{"compound": "Zr4AlN2", "space_group": "No. 194", "system": "(0001) face", "method": "DFT (r2SCAN)", "vacuum work function [eV]": 4.3}